Formula; Symmetry; Case; Theory; Remark; Result
clean Sc2O3(111) surface of the bixbyite phase; -; ligand transfer O* + Hacac → O-H* + acac*, which hands acac to a top Sc atom (originally bonded to 5 O), periodic surface cell, 1.67 nm² in area; transition-state theory on ωB97M-V//r2SCAN+rVV10; "not checked against measurements; a lower path may exist"; "log10 of the unimolecular rate constant in s⁻¹ at 150 °C, adsorbed state to transition state 11.5; log10 of the unimolecular rate constant in s⁻¹ at 250 °C, adsorbed state to transition state 11.7; log10 of the unimolecular rate constant in s⁻¹ at 350 °C, adsorbed state to transition state 12.0"
AbA BcB-stacked Janus bilayer MoSSe (S-Mo-Se/Se-Mo-S); -; P_⊥ = 8 GPa, sites bottom → top, anions uppercase; HSE06 on r2SCAN+rVV10 geometries; not checked against measurements; "E_VBM(Γ) − E_vac (top side) -5.943 eV; layer-projected weight of the valence band maximum (VBM) on layer 1 from the bottom 44 %; layer-projected weight of the valence band maximum (VBM) on layer 2 from the bottom 56 %; E_CBM at K w.r.t. the vacuum above the top surface -4.605 eV; share of the CBM partial charge density in layer 1 from the bottom 100 %; share of the CBM partial charge density in layer 2 from the bottom 0.00 %"
HfO2(001) (monoclinic, clean surface); -; "surface Hf atom (bonded to 6 O; 0.9 Å below the adsorbate-free surface's top heavy atom) beside intact adsorbed SiF4, surface coverage 0.95 nm⁻²"; PBEsol ΔSCF on r2SCAN+rVV10 geometries; "its lab check passed, but had no case like this; the surface is metastable, as it has a lower form; at best metastable, as a reacted form is lower; a bond of the surface opens; less sure for a transition metal in a compound"; Hf 4f7/2 relative binding energy (substrate line set to zero) 0.14 eV
the aqueous equilibrium [Mo(H2O)6]³⁺ + C2H6O7P2²⁻ ⇌ [Mo(C2H6O7P2)(H2O)4]⁺ + 2 H2O; -; ligand, in any protonation state: 1-hydroxyethane-1,1-diphosphonate; LC-ωPBE-D3(BJ)/SMD//B3LYP-D4 with no outer waters; "the same calculation in ωB97M-V/SMD missed its lab check; the method's mean absolute error on like measurements is 10.4 log units"; decadic logarithm of the complexation constant at 25 °C 23.0
amorphous Al2O3 with 7.2×10¹⁴ F atoms/cm²; -; ligand transfer F* + GeCl4 → Cl* + GeFCl3, which hands Cl to a top Al atom (originally bonded to 2 O and 2 F), periodic surface cell, 1.11 nm² in area; transition-state theory on RPBE//r2SCAN+rVV10; "r2SCAN+rVV10 missed its lab check on barriers; a lower path may exist; one patch of a glass that a learned potential made; the surface is metastable, as it has a lower form"; "common logarithm of the reaction frequency per free site in s⁻¹ at 150 °C, gas supplied at 1 Torr -12.7; common logarithm of the reaction frequency per free site in s⁻¹ at 250 °C, gas supplied at 1 Torr -10.1; common logarithm of the reaction frequency per free site in s⁻¹ at 350 °C, gas supplied at 1 Torr -8.4"
β-SiC; -; interstitial H complexed with a missing Si atom, 3C polytype, charge -1, C3v symmetry, local vibrational mode: the highest of 2, mainly a stretch of C-H; r2SCAN meta-GGA; -; "fraction of the mode's kinetic energy localized on the defect's H atom 0.93; mode KE fraction on one C (1.10 Å from defect H) 0.07; angle between ⟨111⟩ and the displacement of the defect H atom 0 °"
Mo; Im-3m; cleavage through a sheet of P on Mo sites in the (100) plane, 2.52 P per nm² or 1 per 4 primitive cells of the plane, neutral cell, cut between atomic planes 1.58 Å apart, with P on the relaxed surface after cleaving; r2SCAN meta-GGA; r2SCAN probably overstates the clean faces' magnetism; work function (of the face with P) 3.53 eV
GaN(10-10) surface with one terminal Ga-F bond per top-layer Ga and one terminal N-H bond per top-layer N; -; etch step *GaF + *N + HF(g) + HF(g) → *GaF-F + *N-H + HF(g) (HF splitting its H-F bond over GaF and N, with a second HF as the proton's relay), simulation box with 0.99 nm² in-plane area; r2SCAN+rVV10; -; "highest occupied orbital energy of the initial slab on the absolute vacuum scale -8.09 eV; lowest unoccupied orbital energy of the initial slab on the absolute vacuum scale -5.20 eV; highest occupied energy level of the slab relative to vacuum after the reaction step and removal of any gaseous product -8.24 eV; lowest unoccupied orbital energy ε_LUMO of the slab relative to E_vac (post-step, any volatile product removed) -5.34 eV"
hydrogen loss from adsorbed CH2CCH2 (CH2CCH2* → CH2CCH* + H*) on the Mo/Si-terminated (110) slab of tetragonal MoSi2; -; -; RPBE//rev-vdW-DF2; not checked against measurements; reaction energy E_rxn, non-interacting separate adsorbates 0.19 eV
amorphous In-Ga-Zn oxide (In:Ga:Zn = 2:3:1); -; metal atom (of those within 4 Å) whose 1s level changes most at an O vacancy (charge +2); HSE06 ΔSCF on r2SCAN geometries; "not checked against measurements; a learned potential made the glass; some sites include a lasting rearrangement of the glass"; "1σ of the Ga 2p CLS (N = 18 sites with Ga as that atom) 0.41 eV; 1σ of the In 3d CLS (N = 14 sites with In as that atom) 0.38 eV; 1σ of the Zn 2p CLS (N = 4 sites with Zn as that atom) 0.44 eV"
diffusion of the Cu vacancy along the coincidence interface of Al-terminated θ-CuAl2(001) with Ta-terminated WC-type TaN(0001); -; surface cell ratio 3:15, misorientation 15°, ε1 = 0.1% and ε2 = -3.7% in TaN; r2SCAN meta-GGA; "this method missed its lab check; an idealized interface"; "ΔE_m ([010]) 1.17 eV; ΔE_m ([-100]) 1.17 eV; excess migration barrier over bulk for the easiest direction 0.34 eV; migration barrier in the easiest direction minus the bulk's, plus the segregation energy -0.36 eV"
third transition state in the aqueous cleavage of the Si-N bond of SiF3-N(SiH3)2 (a cluster model of silicon nitride) by acetic acid; -; "3 further explicit waters, etchant at 1 mol/L, associative path; at this point: 2 H transfers"; B3LYP-D4/C-PCM; -; "d(Si–N) for the bond to the leaving group 1.815 Å; modulus of the imaginary frequency ω_i 979 cm⁻¹"